Computed values

According to r2SCAN+rVV10, Ba3Cu2Mg2Sb4 (space group No. 164) has an electron density of states mass of 1.6 m_e, an effective density of conduction states at 300 K of 5e+19 per cm³, a distance to the next conduction band of 0.04 eV, a hole mass of 0.27 m_e, a hole density of states mass of 0.61 m_e and an effective density of valence states at 300 K of 1.2e+19 per cm³.
According to r2SCAN+rVV10, C9H6F3N (space group No. 14) has a formation energy of -0.4 eV per atom.
At the r²SCAN level, Si5V6 (space group No. 72) shows an electrons per atom (filled shells, V 3d) of 4.1, a band centre from the Fermi level (filled shells, V 3d) of -2.08 eV, an electrons per atom (filled shells, Si 3p) of 3.0 and a band centre from the Fermi level (filled shells, Si 3p) of -4.02 eV.
At the r2SCAN+rVV10 level, CaCoP (space group No. 129) shows a mean interband ε2 from 800 to 2500 nm of 31.
At the HSE06 level, F9Fr3Hg2K (space group No. 164) shows a computed band gap of 0.0 eV.
At the r2SCAN+U level, Ba2CuMgNi2F14 (space group P-1) shows a formation energy of -2.9 eV per atom.
According to HSE06, Pu2Cl3F2 (space group C2/m) has a computed band gap of 0.4 eV.
At the r2SCAN+rVV10 level, C8H4Cl2N2 (space group No. 15) shows an energy above hull of 291 meV/atom, a cohesive energy of 5.20 eV/atom and a density of 1.76 g/cm³.
According to r2SCAN+U, CuLa8Mn7O24 (space group No. 123) has a volume of 12 Å³ per atom.
At the r2SCAN+rVV10 level, Br6I2PaTl3 (space group No. 12) shows an electrons per atom (filled shells, Tl 6s) of 2.0, a band centre from the valence band top (filled shells, Tl 6s) of -4.27 eV, an electrons per atom (filled shells, Tl 6p) of 0.8, an electrons per atom (filled shells, Pa 6d) of 2.6, an electrons per atom (filled shells, Pa 5f) of 1.6 and a band centre from the valence band top (filled shells, Pa 5f) of -2.56 eV.
According to r²SCAN, TaV5 (space group P63/mmc) has a unscreened plasma energy of free electrons of 2.45 eV, a least unscreened plasma energy over polarisations of 2.21 eV, a lowest plasmon of 20.77 eV, a sunlight absorbed by an opaque piece of 37 %, a daylight through a 10 nm film of 11 % and a width of hyperbolic range of 0.00 eV.
At the r²SCAN level, As3Ca2MgRh4 (space group No. 115) (remark: metallic, and in good metals electrons carry most of the heat) shows a bulk over shear modulus of 3.02, a longitudinal sound speed of 5.04 km/s, a transverse sound speed of 2.42 km/s, a mean sound speed of 2.72 km/s, a Debye temperature of 310 K and a minimum lattice thermal conductivity of 0.81 W/(m K).
At the r²SCAN level, SnYZr2 (space group No. 63) shows an electrons per atom (filled shells, Y 4d) of 1.9, a band centre from the Fermi level (filled shells, Y 4d) of -1.81 eV, an electrons per atom (filled shells, Zr 4d) of 3.1, a band centre from the Fermi level (filled shells, Zr 4d) of -1.34 eV, an electrons per atom (filled shells, Sn 5s) of 1.4 and a band centre from the Fermi level (filled shells, Sn 5s) of -7.59 eV.
According to r2SCAN+rVV10, GeSe5Y5 (space group No. 12) has an elastic constant (C44) of 30.4 GPa, an elastic constant (C55) of 54.3 GPa, an elastic constant (C66) of 32.6 GPa, an elastic constant (C15) of -15.9 GPa, an elastic constant (C25) of 1.3 GPa and an elastic constant (C35) of 17.1 GPa.
According to HSE06, CsF5Pb (space group No. 74) has a computed least direct gap of 4.91 eV, a computed band gap with spin-orbit coupling of 4.89 eV and a computed least direct gap with spin-orbit coupling of 4.89 eV.
According to r²SCAN, GaRh2Zn6 (space group No. 12) has a plasma frequency of 5.83 eV, a rms Fermi velocity of 7.89 ×10⁵ m/s, a resistivity times mean free path of 11.8 ×10⁻¹⁶ Ω m², a lowest plasma frequency of 4.94 eV, a highest plasma frequency of 7.15 eV and a resistivity times mean free path along best axis of 8.47 ×10⁻¹⁶ Ω m².
At the r²SCAN level, In3IrY4 (space group No. 123) shows a wavelength (dip in reflectance) of 590 nm and a reflectance (dip in reflectance) of 49 %.
At the r2SCAN+rVV10 level, MnNa2Te6Ti2 (space group No. 12) shows a formation energy of -0.8 eV per atom.
According to r2SCAN+rVV10, AgSbTe3Tl (space group No. 11) has an electrons per atom (filled shells, Tl 6s) of 1.9, a band centre from the Fermi level (filled shells, Tl 6s) of -4.86 eV, an electrons per atom (filled shells, Tl 6p) of 1.2, an electrons per atom (filled shells, Ag 4d) of 9.8, a band centre from the Fermi level (filled shells, Ag 4d) of -4.14 eV and an electrons per atom (filled shells, Sb 5s) of 1.8.
According to r²SCAN, In3Pt3Sr (space group No. 176) has a colour CIELAB (L*) of 80, a colour CIELAB (a*) of 2, a colour CIELAB (b*) of 6 and a colour CIELAB (C*) of 7.
At the r²SCAN level, Ga4Ir2YZr (space group No. 38) shows an interband ε2 (0.5 eV) of 63, an interband ε2 (0.75 eV) of 30, an interband ε2 (1 eV) of 25, an interband ε2 (1.25 eV) of 21, an interband ε2 (1.5 eV) of 22 and an interband ε2 (2 eV) of 17.
According to r2SCAN+U+rVV10 shifted to the HSE06 gap, Na2Co2(C2O4)3·2H2O (space group No. 14) has a refractive index at long wavelengths of 1.61, an electronic permittivity of 2.59, a refractive index at 589 nm of 1.63, a birefringence at long wavelengths of 0.155, a birefringence at 589 nm of 0.168 and a Abbe number of 40.
According to r²SCAN, Ca2Rh3CuSn4 (space group P-4m2) has a nearest neighbours (Rh–Sn) of 2.58 Å, a nearest neighbours (Cu–Sn) of 2.61 Å and a nearest neighbours (Ca–Rh) of 3.41 Å.
According to r²SCAN, La8NiSn2 (space group No. 12) has a states at the Fermi level of 0.84 per eV per atom.
At the r2SCAN+rVV10 shifted to the HSE06 gap level, Cd2SeTe (space group No. 156) shows a refractive index at 589 nm (across c) of 2.73 and a refractive index at 589 nm (along c) of 2.79.
At the r²SCAN level, BaCuGeIn2 (space group No. 107) shows a mean Bader basin volume (Ba) of 26.6 Å³, a mean Bader basin volume (Cu) of 18.8 Å³, a mean Bader basin volume (In) of 24.7 Å³ and a mean Bader basin volume (Ge) of 27.1 Å³.
According to r2SCAN+rVV10, LaY2As3 (space group P-3m1) has an absorption of a small sphere in water (400 to 700 nm) of 11 μm²/μm³ and an absorption of a small sphere in water (700 to 1350 nm) of 4.3 μm²/μm³.
At the r2SCAN+rVV10 level, K3AuSe2 (space group R-3c) shows a bulk modulus of 21 GPa.
At the r²SCAN level, Sc2Pt9Sb (space group P4/mmm) shows a mean Bader basin volume (Sc) of 9.1 Å³, a mean Bader basin volume (Pt) of 17.7 Å³ and a mean Bader basin volume (Sb) of 15.1 Å³.
At the r²SCAN level, CoSc3 (space group No. 62) shows a unscreened plasma energy of free electrons of 1.69 eV, a least unscreened plasma energy over polarisations of 1.45 eV, a lowest plasmon of 13.42 eV, a sunlight absorbed by an opaque piece of 45 %, a daylight through a 10 nm film of 22 % and a width of hyperbolic range of 0.00 eV.
According to r²SCAN, Sc10Ga3Sb3 (space group P-62m) has a log moment slope with log volume of 11.0 and a hydrostatic bulk modulus of 78.4 GPa.
At the r²SCAN level, GeNi4Si3 (space group No. 6) shows a mean Bader basin volume (Ni) of 12.0 Å³, a mean Bader basin volume (Ge) of 13.8 Å³ and a mean Bader basin volume (Si) of 12.1 Å³.